DFT results

r2SCAN on r2SCAN+rVV10 geometries gives a C atom (bonded to 3 H and Pt; C-Pt 2.14 Å) of intact adsorbed Pt(MeCp)Me3 on (2×2)-O/Ru(0001) (0.25 ML, hcp hollow) (coverage 0.99 per nm²) (remark: partly dissociated, with a bond stretched by over 18%) a ground-state QTAIM charge of C of -0.18 e, a final-state Bader charge of C, including the core-hole charge of -1.04 e and a screening electrons gained by the adsorbate with the core hole (Bader count, which overstates charge transfer) of 0.71.
PBEsol ΔSCF on r2SCAN geometries predicts that Sn on Hf's site next to W on Hf's site in monoclinic HfO2 (P21/c) (charge +2, atom: Sn with 6 O at 2.01 to 2.16 Å, part of the defect) (remark: such values missed their lab check, which had only other elements) has a Sn 3d core-level binding energy shift relative to substitutional Sn on the Hf site in charge state 0 of 0.35 eV.
r2SCAN+rVV10 gives B2H6 on fluorinated anatase TiO2(101) (5.2 terminal and 5.2 bridging F per nm²) (coverage 0.86 per nm², intact) (remark: not checked against measurements) an E_slab+ads − E_slab − E_ads,free of -0.23 eV.
DFT-r2SCAN predicts that Ru dopant on the Si lattice site at the positive (interstitial) Frank partial in silicon (Si) (Fd-3m) (Burgers vector 1/3⟨111⟩, line along ⟨110⟩, fault plane (111), core structure: 5/7 ring, with every atom fourfold, one defect per 15.4 Å of line) (remark: this method missed its lab check) has a defect–dislocation binding energy at E_F = E_V + 0.16 eV, positive for attraction of 0.99 eV and a defect–dislocation binding energy at E_F = E_V + 0.42 eV, positive for attraction of 0.99 eV.
optB88-vdW//rev-vdW-DF2 gives the reaction WCl5* → WCl4* + Cl* on Si-terminated tetragonal WSi2(112) precovered with 5.6 I per nm² (1.24 nm² cell) (remark: the same calculation in rev-vdW-DF2 missed its lab check on clean surfaces' barriers; the layer has a lower arrangement that the search missed; the surface itself rearranges; the layer rearranges into a higher form than its reference, and a lower one may exist; may include a further rebuilding of the surface; it binds differently on the clean surface) a coverage-induced shift of the transition-state energy from its clean-surface value, both relative to the gas phase of 2.38 eV.
DFT-PBEsol predicts that the Σ51 (117)[1-10] symmetric tilt grain boundary in fcc Cu (pulled along its normal at 0 K with the lateral lattice held, 48-site bicrystal 2.5 Å across at its narrowest with boundaries 12 Å apart, 450 eV cutoff, strain counted from the clean bicrystal's length, tension positive) has a normal stress under 18% tensile strain of 18.7 GPa.
HSE06 ΔSCF on r2SCAN+rVV10 geometries predicts that a surface Zr atom (bonded to 6 O and H; 1.3 Å below the adsorbate-free surface's top heavy atom) beside intact adsorbed SiH2Cl2 on hydroxylated monoclinic ZrO2 (-111) facet with 4.5 μ-OH groups per nm² (coverage 0.75 per nm²) (remark: its lab check passed, but had no case like this; at best metastable, as a reacted form is lower; a bond of the surface opens; less sure for a transition metal in a compound) has a Zr 3d5/2 BE shift from the substrate signal of 0.28 eV.
r2SCAN ΔSCF on r2SCAN+rVV10 geometries predicts that a surface Rh atom (bonded to 9 Rh, and to Cl of the adsorbate; level with the adsorbate-free surface's top heavy atom; one of 3 alike) beside intact adsorbed SiHCl3 on bare Rh(111) slab (coverage 1.01 per nm²) (remark: its lab check passed, but had no case like this; at best metastable, as a reacted form is lower) has a Rh 3d5/2 core-level binding energy (CLBE, Fermi-level reference, aligned to one measured peak) of 306.77 eV, a Rh 3d5/2 BE shift from the substrate signal of -0.45 eV, an initial-state contribution to the Rh 3d5/2 core-level shift relative to the substrate peak of -0.47 eV and a final-state component of the Rh 3d5/2 CLS (referenced to the substrate line) of 0.02 eV.
PBEsol on HSE06 geometries gives La on Hf's site next to P on Si's site in HfSiO4 (I41/amd) (charge -1, spin 1/2, about C1 symmetry, nucleus: P with 4 O at 1.58 to 1.68 Å, part of the defect and with the most spin) (remark: this charge is never the stable one) a Voronoi spin population of the atom of 0.448 electrons.
DFT-HSE06 gives Zr_Al–Si_Al in corundum (aluminum oxide) (in its lowest form at each charge) (remark: not checked against measurements) a defect relaxation volume for q = 0 of 16.8 Å³, a biaxial strain coefficient of the formation energy, (001) plane, tensile strain positive, charge state q = 0 of -483 meV/% and a strain coefficient of the formation energy for uniaxial stress along [100], tension positive, charge state q = 0 of -169 meV/%.
BEEF-vdW on rescaled rev-vdW-DF2 geometries gives inward diffusion of B at the Al/Ru-terminated RuAl(110) surface (1.3 B atoms/nm², from its most stable site on the surface to that up to 2.15 Å deep) (remark: not checked against measurements) an overall activation energy (no ZPE) of 0.81 eV.
r2SCAN+rVV10 gives GaN (wurtzite), Ca content 16.7% and Zr content 16.7% of cation sites ((0001) film at 0% biaxial strain, one quasi-random Ga32Ca8Zr8N48 cell, single domain) (remark: not checked against measurements) an elastic stiffness C11 of 242 GPa, an elastic stiffness C12 of 126 GPa, an elastic stiffness C13 of 113 GPa, an elastic stiffness C33 of 216 GPa and an elastic stiffness C44 of 64 GPa.
DFT-r2SCAN gives a Ga dangling bond (backed by three N) near the interface of Al2SiO5 on GaN(0001) (0.9 Å into the GaN from interface 1, the Ga face, (0001), of GaN against Al2SiO5, total charge 0, reaction: Ga-H + H′2 → Ga-H′ + HH′) (remark: one path at one site in one model; not checked against measurements) a forward reaction barrier of 0.94 eV, a reverse barrier of 0.66 eV and a ΔE = E_final − E_initial of 0.27 eV.
harmonic transition-state theory on rev-vdW-DF2 gives the reaction Ti(N(CH3)2)2Cl2* → Ti(N(CH3)2)2Cl* + Cl* on Si-terminated C54-TiSi2(111) precovered with 7.3 CH3 per nm² (1.36 nm² cell) (remark: this method missed its lab check on clean surfaces' barriers; the surface itself rearranges; the layer rearranges into a lower form than its reference; an adsorbed state may be short-lived; the layer has a lower arrangement that the search missed; counts from the reactant's rearranged layer; the top may be too high, as its layer is in a higher form than the reactant's; may include a further rebuilding of the surface; may be too fast, as any rise to the separated fragments isn't counted) a decadic logarithm of the forward rate coefficient in s⁻¹ at 200 °C of -5.2, a decadic logarithm of the forward rate coefficient in s⁻¹ at 300 °C of -2.4 and a decadic logarithm of the forward rate coefficient in s⁻¹ at 400 °C of -0.4.
ωB97M-V/SMD//B3LYP-D4 gives the aqueous-phase reaction of H2O with Ge(GeH3)(OH)2-GeH3 (Ge cluster model) that breaks the Ge-Ge bond (4 further explicit waters, in pure water, associative path) (remark: this method missed its lab check; ωB97M-V's barriers for Ge and SiGe are far above those from measured etch rates) a ΔG‡ at 25 °C (maximum rise in G from the reactants or any prior minimum) of 134.1 kJ mol⁻¹ and a common logarithm of the transition-state theory (TST) rate per bond per second in pure water at 25 °C of -10.7.
DFT-HSE06 gives an interstitial Ti atom close to the interface between SiO2 and Si(001) (model no. 2) (1.0 Å into the Si from interface 1, bonded to 3 O + 1 Si at charge +2, bonded to 3 O + 1 Si at charge -1) (remark: one site in one model; not converged with the cell's size) an effective correlation energy U for defect charge q = +1 of 1.82 eV.